Within r2SCAN, ScNiRh2 (P4/mmm) is found to have an interband contribution to ε2 at 3 eV of 16 and an interband contribution to ε2 at 5 eV of 7.7.

SrPt₂Sb₂ (C2/m) was studied in r2SCAN, where its interband contribution to ε2 at 0.5 eV equals 30, its interband contribution to ε2 at 0.75 eV equals 19, its interband contribution to ε2 at 1 eV equals 12, its interband contribution to ε2 at 1.25 eV equals 15, its interband contribution to ε2 at 1.5 eV equals 16 and its interband contribution to ε2 at 2 eV equals 17.

Within r2SCAN, ScPd (Cmcm) is found to have an interband contribution to ε2 at 3 eV of 8.6 and an interband contribution to ε2 at 5 eV of 12.

Within r2SCAN, CaRhPtGa₂ (I4̄m2) is found to have an interband contribution to ε2 at 0.5 eV of 55, an interband contribution to ε2 at 0.75 eV of 29, an interband contribution to ε2 at 1 eV of 19, an interband contribution to ε2 at 1.25 eV of 23, an interband contribution to ε2 at 1.5 eV of 23 and an interband contribution to ε2 at 2 eV of 19.

TiW3 (Immm) was studied in r2SCAN, where its interband contribution to ε2 at 0.5 eV equals 65, its interband contribution to ε2 at 0.75 eV equals 44, its interband contribution to ε2 at 1 eV equals 44, its interband contribution to ε2 at 1.25 eV equals 44, its interband contribution to ε2 at 1.5 eV equals 35 and its interband contribution to ε2 at 2 eV equals 25.

Within r2SCAN, ZrNi₄Cd (F4̄3m) is found to have an interband contribution to ε2 at 3 eV of 16 and an interband contribution to ε2 at 5 eV of 8.4.

RuZnSi₄ (I4/mcm) was studied in r2SCAN, where its interband contribution to ε2 at 3 eV equals 24 and its interband contribution to ε2 at 5 eV equals 19.

Within r2SCAN, Ru₂MnGa (P4/mmm) is found to have an interband contribution to ε2 at 3 eV of 21 and an interband contribution to ε2 at 5 eV of 9.2.